{"compound": "NaLiSn2Cl6", "space_group": "R3", "method": "PBEsol", "E_form [eV/atom]": -1.36}
{"compound": "BaRh2Ge2", "space_group": "#139", "method": "r2SCAN", "calculated bandgap [eV]": 0.00}
{"compound": "baddeleyite-type TiO2", "space_group": "#14", "system": "under uniaxial strain of +2% in the [010] direction", "method": "mBEEF", "electron effective mass m* [m_0]": 1.83, "measured": "unstrained TiO2 (anatase, I41/amd): electron mass 1 m_e (approximate)"}
{"compound": "C10H14MgN4O8", "space_group": "#2", "method": "r²SCAN+D3(BJ)", "calculated bandgap [eV]": 3.52}